Simulation summary

Within LAK ΔSCF on r²SCAN geometries, an O atom (neighbours Zn at 1.91 Å (which has 4 O), Zn at 1.94 Å (5 O), In at 2.07 Å (5 O), In at 2.34 Å (6 O)) in amorphous InZnO_x (In/Zn = 5/1) (undefected host, quenched structure no. 5) (remark: not checked against measurements; a learned potential made the glass) is found to have an O 1s XPS binding energy shift vs. the mean over O atoms in the defect-free film of 0.08 eV.
Within r2SCAN, an In atom (bonded to 5 O; to 6 O without the defect; 2.60 Å from the defect) at an O vacancy holding one H (charge -1; as H on metal; the missing O was bonded to 2 In and 1 Ga; nearest metals Ga at 1.5 Å, In at 2.0 Å, In at 2.6 Å, In at 3.2 Å and Ga at 3.2 Å) in amorphous InGaO_x (In/Ga = 2/1) (remark: not checked against measurements; a learned potential made the glass; it may ionize in a larger cell; metals trap two of the electrons, and in HSE06 such forms are almost never as stable as charge +1; without the cell's charged background, about 0.2 eV higher per unit of positive charge; with the core hole its sign may differ) is found to have an initial-state In 1s core-level binding energy shift relative to the In average in the defect-free film of 0.25 eV and an In 1s BE shift (initial state only, same atom, defective minus pristine) of 0.18 eV.
An added F atom (bonded to 2 Al at 1.89 to 1.90 Å and 1 In at 2.40 Å; 0.7 Å into the amorphous Al2O3 from the interface) at an O vacancy with added 2 F (charge 0; 0.5 Å into the amorphous Al2O3 from the interface) in a stack of amorphous Al2O3 film on amorphous InGaZnO4 was studied in r²SCAN ΔSCF on HSE06 geometries (remark: atoms' shifts narrowly missed their lab check; one small model of the interface; includes a wider rearrangement of the stack; atoms move off their sites), where its core-level F 1s binding energy (on a scale that puts the mean O 1s line of the amorphous Al2O3 at 531 eV, calibrated to one measured line of each element) equals 686.21 eV.
Br_i diffusion in cubic OsAl in Pm-3m, no. 221 was studied in r2SCAN (remark: not checked against measurements; the small cell strains the interstitial, raising its energy; the small cell strains the saddle, raising its energy), where its classical energy barrier to three-dimensional migration (no ZPE) equals 1.02 eV and its E_m (3D diffusion, with ZPE) equals 1.01 eV.
Within r²SCAN+rVV10//rev-vdW-DF2, the reaction CH3CH(CH3)OH* → CH3C(CH3)OH* + H* on Ru(0001) precovered with 0.6 cymene per nm² (1.59 nm² cell, cymene: p-cymene) (remark: the same calculation in rev-vdW-DF2 missed its lab check on clean surfaces' barriers; the clean surface's cell may differ in width) is found to have a transition-state destabilization relative to the clean surface, both energies referenced to the gas (positive = less stable) of 0.12 eV.
Within PBEsol ΔSCF on r²SCAN+rVV10 geometries, an O atom (bonded to H and C, and to Mg of the surface; donating an H bond to O) of intact adsorbed iPrOH on bare (100) face of MgO (adsorbed at an areal density of 0.71/nm²) is found to have an O 1s binding energy (referenced to the vacuum level of the adsorbate-free surface, calibrated to one measured line) of 537.15 eV and an O 1s core-level shift with respect to the substrate line of 3.11 eV.
the elementary step Ir(1,5-cyclooctadiene)(cyclopentadienyl)* + O* → Ir(cyclo[CCH2CH2CHCHCH2CH2CH])(cyclopentadienyl)* + OH* over Ir(211) (cod: 1,5-cyclooctadiene) was studied in harmonic transition-state theory on rev-vdW-DF2 (remark: this method missed its lab check on barriers; the barrier may be far too high, as the path may not begin at the reactant's lowest pose), where its common logarithm of the rate constant of the back reaction in s⁻¹ per site, at 300 °C and unit coverages equals -16.7.
C interstitial near the nitrided SiO2/4H-SiC interface on the polar (0001) and (000-1) faces (0.6 Å into the amorphous SiO2 from interface 2, the C face, (000-1), of 4H-SiC against nitrided SiO2, bonded to 1 N + 1 O + 1 Si at charge +2, bonded to 1 N + 1 O + 2 Si at charge -2) was studied in HSE06 (remark: one site in one model; its depth differs with its charge), where its total spin moment in charge state +1 equals 1 μ_B, its C–N bond length, the shortest bond of the C atom, in charge state +1 equals 1.215 Å, its net atomic charge on the C atom from IAO population analysis, charge state +1 equals -0.21 e and its largest Hirshfeld atomic magnetic moment, on N, in charge state +1 equals 0.48 μ_B.
The reaction PH3(g) → PH2* + H* (dissociative adsorption) at two bonded surface atoms (bare C and bare C) on otherwise hydrogen-terminated diamond(110) (in-plane supercell area 1.07 nm²) was studied in transition-state theory on r²SCAN+rVV10 (remark: this method missed its lab check on barriers), where its log₁₀ of the rate of crossing the barrier from the gas, per free site, in s⁻¹, at p = 1 Torr and T = 700 °C equals 3.9, its log₁₀ of the rate of crossing the barrier from the gas, per free site, in s⁻¹, at p = 1 Torr and T = 900 °C equals 4.0 and its log₁₀ of the rate of crossing the barrier from the gas, per free site, in s⁻¹, at p = 1 Torr and T = 1100 °C equals 4.1.
Within HSE06, a F–Sc defect pair (F_N–Sc_Ga) in wurtzite gallium nitride in P6_3mc, no. 186 (net spin moment: 1 μB for charge +1, 0 μB for charge 0) (remark: one charge is never the lowest (negative U); it has rearranged away from the named sites; such barriers missed their lab check, and real ones can be far lower) is found to have a classical barrier to electron trapping by the defect in charge state +1, from configuration-coordinate curves of 0.01 eV, a Marcus barrier height for electron trapping at the defect with charge +1 of 0.03 eV and a Marcus barrier for valence-band hole capture by the 0 charge state of 0.38 eV.
Cleavage through a sheet of Si on N sites in the (100) plane of TiN in Fm-3m (2.79 Si per nm² or 1 per 4 primitive cells of the plane, neutral cell, cut between atomic planes 2.12 Å apart, with Ti and N outermost on both sides) was studied in RPBE on rescaled r²SCAN geometries (remark: not checked against measurements), where its segregation energy per Si atom from the bulk to the relaxed fracture surface (negative for an embrittler) equals -3.80 eV, its relative change in relaxed cleavage energy compared with the pristine crystal equals -81.7 % and its relaxed work of separation W_sep (both surfaces combined) equals 0.375 J m⁻².
N on O's site next to S on O's site in alpha-quartz SiO2 in P3221 (charge 0, spin 1/2, about C1 symmetry, nucleus: Si with 3 O at 1.61 to 1.62 Å and 1 N at 1.69 Å, 1.69 Å from the atom with the most spin) was studied in HSE06 (remark: the isotropic part lacks core polarization), where its isotropic hyperfine interaction with the ²⁹Si nucleus equals 35.6 MHz and its ²⁹Si dipolar hyperfine coupling T (A∥ = a_iso + 2T) equals -0.83 MHz.
Within rev-vdW-DF2, a bilayer of GaSe-type GaInTe2 (Te-Ga-In-Te from the bottom) in AbbA AbbA stacking (registry given bottom first, anions in caps) (remark: not checked against measurements; sensitive to the choice of valence shells) is found to have a total energy relative to the AbbA BccB-stacked bilayer of 99.00 meV per unit cell and a van der Waals gap (distance between facing atomic planes) of 4.164 Å.
Within DD-r²SCAN, a Sb-on-La substitution in A-lanthanum oxide (spin state with total moment 1 μB for defect charge -1 and 0 μB for defect charge -2, metastable form of the defect at charge -1) (remark: one charge is never the lowest (negative U); the host also self-traps holes; such values missed their lab check) is found to have a vertical PL energy, valence band hole captured by the defect at q = -2 of 2.72 eV and a vertical absorption energy for exciting a valence band electron to the defect at charge -1 of 4.88 eV.
Within LAK on r²SCAN geometries, GaAs:Ca (F-43m, [Ca] = 1.4×10²¹ cm⁻³, 6.25% of the Ga sublattice) (periodically doped with neutral impurities, r2SCAN cell parameters from before doping, excluding SOC) (remark: not checked against measurements) is found to have a doping shift ΔE_v of the lowest-energy component of the split VB edge of -0.693 eV, a Bloch spectral weight of the lowest level of the split VBM of 8 %, a doping-induced shift of the second-lowest VBM-derived level of 0.094 eV and a SW of the 2nd-lowest VBM sublevel of 88 %.
Within RPBE on r²SCAN geometries, the recoil ejection of SiCl from the surface of HCl-modified H-Si(110) (originally one H on each top Si, 0.8 HCl/nm² added) (surface-normal impulse toward the vacuum on all of SiCl, linked to the slab by 3 Si–Si bonds, its Si located 2.59 Å below the uppermost atom, 1.25 nm² cell at 0 K) (remark: the same calculation in r2SCAN missed its lab check on differences between elements' cohesive energies) is found to have an unrelaxed removal energy of neutral SiCl (all atoms fixed) of 5.70 eV.
the TS of the protolysis InH2(CH3)(g) + H2(g) → InH3(g) + CH4(g) (singlet-state reaction) was studied in ωB97X-D3(BJ), where its unsigned imaginary frequency ν_i equals 1614 1/cm, its bond length d_In–H of the additional bond between the two reacting species equals 1.87 Å, its In-H Mayer bond order (extra bond between the reactants) equals 0.23 and its Hirshfeld charge of the first reactant fragment equals 0.05 e.
Si on Hf's site next to W on Hf's site in HfZrO4 in Pc (polar orthorhombic phase, Hf and Zr in alternate (001) planes, charge +2) was studied in r2SCAN (remark: such values missed their lab check), where its initial-state ΔBE(O 1s) vs. defect-free crystal (single atom at r = 4.2 Å from defect center) equals 0.16 eV.
An In atom (with a share of the trapped electrons; neighbours O at 2.17, 2.20 and 2.36 Å; nearest metal Zn at 2.91 Å; 2.06 Å from the defect) at an O vacancy holding one H (charge -1; as H on metal; the missing O was bonded to 2 In and 2 Zn; nearest metals Zn at 1.7 Å, Zn at 2.0 Å, In at 2.1 Å, In at 2.1 Å and In at 3.1 Å) in amorphous In-Ga-Zn oxide (In:Ga:Zn = 1:1:2) was studied in HSE06 on r²SCAN geometries (remark: such values missed their lab check, which had only other elements; a learned potential made the glass; it may ionize in a larger cell; metals trap two of the electrons, and in HSE06 such forms are almost never as stable as charge +1), where its ¹¹⁵In quadrupolar coupling constant C_Q equals -353 MHz and its quadrupolar asymmetry equals 0.46.
Within RPBE ΔSCF on r²SCAN+rVV10 geometries, an N atom (in C6H18HfN3; bonded to 2 C and Hf) of the adsorbed product of the step Hf(NMe2)4 → Hf(NMe2)3* + NMe2* on Ta(110) (clean surface) (adsorbed at an areal density of 0.81/nm²) (remark: not checked against measurements; the product may have lower forms; the hole is probably overscreened in this small cell; a charge-transfer final state, so the main line may lie higher) is found to have a vacuum-referenced N 1s binding-energy shift (work function of the adsorbate-free surface added) vs. N bonded to 2 C and Hf in gas-phase tetrakis(dimethylamino)hafnium of -0.03 eV.
The band of the O-H stretch of hydrogen-bonded OH bonded to Si (the 3rd highest in wavenumber of 3 such; one mode per cell) at the reacting site after the step O-H* + HfCl4 → O-HfCl3* + HCl on 4H-SiC(0001) with 1 ML of OH atop the surface Si atoms (1.0 nm² per periodic cell) was studied in r²SCAN+rVV10 (remark: an idealized termination; the product may have lower forms; rough for a hydrogen-bonded group), where its anharmonic wavenumber estimated from a Morse potential equals 3170 1/cm.
Cr on Zr's site in monoclinic ZrO2 in P21/c (charge +1, spin 1/2, about C1 symmetry, nucleus: O with 1 Cr at 2.04 Å and 3 Zr at 2.19 to 2.34 Å, 2.04 Å from the atom with the most spin) was studied in r²SCAN on HSE06 geometries, where its ¹⁷O C_Q equals -2.83 MHz and its local spin population from Voronoi analysis equals 0.003 electrons.
interstitial Rh in borosilicate glass at 4 B : 15 Si (defect charge +1, ensemble average over cells) was studied in r2SCAN (remark: not checked against measurements; the glass is a bond-switching model), where its E_m for migration 10 Å away from the lowest-energy site equals 0.56 eV.
Within RPBE on r²SCAN+rVV10 geometries, a shorted capacitor of wurtzite Al0.86B0.14N (0001) between Ta-ended TaN(111) electrodes (8 cation planes thick, ordered alloy with zigzag chains of the rarer cation, rock-salt TaN strained to fit the film, single domain) (remark: not checked against measurements; an interface reacted) is found to have an E_⊥ in the film (normal to the film plane, negative if opposing P) of 0.6 MV/cm.
Within RPBE//rev-vdW-DF2, an adlayer of chd on Al/Ru-terminated RuAl(110) (1.77 nm² cell, chd: 1,3-cyclohexadiene) (remark: not checked against measurements; lies above a mixture of thinner and denser layers in rev-vdW-DF2) is found to have an average binding energy per adsorbate at 2.8 per nm², with negative meaning bound of -0.01 eV.
tetragonal HfO2 (P42/nmc) whose cation sites are 6.25% Y and 6.25% Gd and whose O sites are 3.12% vacant for charge compensation (stress-free, Hf28Y2Gd2O62 SQS supercell, one configuration) was studied in r²SCAN+rVV10 (remark: the tetragonal cell is distorted, and is tetragonal only on average), where its average length of bonds to Y equals 2.308 Å and its average length of bonds to Gd equals 2.381 Å.
a near-interface V_N–H defect in the Al2O3/GaN(0001) stack (0.9 Å deep in GaN, interface 2, N-face (000-1) GaN/Al2O3) was studied in HSE06 (remark: one site in one model; the passivant doesn't stay bonded at the defect; this method missed its lab check), where its isotropic hyperfine coupling constant A_iso of the 69Ga nucleus with the most spin density, charge state +3 equals 185.6 MHz.
the vapor-phase ligand metathesis of MoOCl4 with Ga(CH3)3 giving MoO(CH3)Cl3 and Ga(CH3)2Cl was studied in transition-state theory with Eckart tunneling on r²SCAN-D4//ωB97X-D3(BJ) (remark: not checked against measurements; overstated, as the saddle lies below the reactants), where its log10(k_∞/cm³ molecule⁻¹ s⁻¹) at 100 °C equals -15.9, its log10(k_∞/cm³ molecule⁻¹ s⁻¹) at 200 °C equals -15.8, its log10(k_∞/cm³ molecule⁻¹ s⁻¹) at 300 °C equals -15.7 and its log10(k_∞/cm³ molecule⁻¹ s⁻¹) at 400 °C equals -15.6.
Within r²SCAN+rVV10, trivalent Si (one dangling bond, neighbors Ge, O and Si) near the interface between SiO2 and (001)-oriented Si0.5Ge0.5 epitaxially strained to Si (0.7 Å into the Si0.5Ge0.5 from interface 2, total charge 0, reaction: Si-H + H2O → Si-OH + H2) (remark: one path at one site in one model; an end point may not be fully relaxed; not checked against measurements) is found to have an energy of the initial state with respect to a lone neutral passivated site and a free H2O molecule of -0.05 eV, a saddle-point energy measured from the neutral passivated site and a gas-phase H2O molecule at infinite separation of 1.45 eV and an E_FS relative to isolated neutral passivated site + H2O(g) of 0.02 eV.
Within r2SCAN, a Ga atom (bonded to 4 O at 1.83 to 1.88 Å) (the lower in coupling of 2 such) in a-InGaZnO (In:Ga:Zn = 1:2:1) (undefected host, quenched structure no. 6) (remark: such values missed their lab check; a learned potential made the glass) is found to have a C_Q (e²qQ/h) of ⁷¹Ga of -9.7 MHz and a quadrupolar asymmetry of 0.15.
Within r2SCAN, an O atom (bonded to 2 In and 2 Zn at 1.92 to 2.12 Å) in a-InGaZnO (In:Ga:Zn = 2:1:3) (undefected host, quenched structure no. 3) (remark: such values missed their lab check; a learned potential made the glass) is found to have a nuclear quadrupole coupling constant C_Q of ¹⁷O of 3.77 MHz and a quadrupolar asymmetry of 0.42.
A Ta-on-Hf substitution in cubic HfC (hafnium carbide) in Fm-3m, no. 225 (rich limits from the elemental reference phases or the onset of spontaneous vacancy formation, neglecting secondary compound phases) was studied in RPBE on r²SCAN geometries (remark: not checked against measurements), where its Ta impurity formation energy in the Hf-rich limit, referenced to bulk Ta equals -0.55 eV and its Ta impurity formation energy in the C-rich limit, referenced to bulk Ta equals -1.67 eV.